Q: What does r2SCAN give for As substituting for N in TaRuN (space group P4/nmm) (1 in 8)?
A: The near-Fermi-level density of states (DOS, window half-width ≈ 0.4 eV) is 0.523 states/eV per atom.

Task: estimate the r2SCAN result for a FeCoNi(112̄0) slab (space group P3m1) (6.2 Å thick film).
Answer: near-Fermi-level density of states (DOS, window half-width ≈ 0.2 eV) 0.849 states/eV per atom, spin polarization near the Fermi level -67.81 % and max. atomic spin moment ms 3.134 μ_B

Q: What does PBEsol give for the (110) surface of CoPd2Ni2 (space group I4mm) (3.7 Å film)?
A: The WF is 5.05 eV.

Task: estimate the PBEsol result for the (001) surface of MgSb2 (space group P21/m) (8.4 Å film).
Answer: WF 3.92 eV